Formula, Case, Method, Result
the reactant complex of the gas-phase oxygen transfer RuH2(PF3)3 + N2O → RuH2(O)(PF3)3 + N2, singlet, ωB97X-D3(BJ), N–O separation for the bond that undergoes scission in the reaction 1.18 Å; MBO of the N–O bond that breaks in the reaction 1.87; Ru–O distance (bond formed in the reaction) 4.43 Å; Mayer bond index of the Ru-O bond that the reaction creates 0.00
transition state of the gas-phase oxygen transfer Ir(hfac)(CO) + N2O → IrO(hfac)(CO) + N2, singlet path; hfac: hexafluoroacetylacetonate, ωB97X-D3(BJ), breaking nitrogen–oxygen bond distance 1.52 Å; Mayer bond order of the breaking N–O bond 0.70; forming Ir–O bond length 1.91 Å; Mayer bond order between the bond-forming Ir and O atoms 0.91